Calculated properties

[optB88-vdW//rev-vdW-DF2] dissociation of adsorbed Ru(CH₂CHCHCH₂)(CO)₃ into adsorbed Ru(CH₂CHCHCH)(CO)₃ and H on O-precovered Ru(0001) (10.1 O atoms per nm²), 1.59 nm² surface supercell (remark: the same calculation in rev-vdW-DF2 missed its lab check on clean surfaces' barriers): energy of the transition state relative to the gas-phase reactant = -0.34 eV, energy of the transition state less that on the clean surface, both relative to the gas = 3.32 eV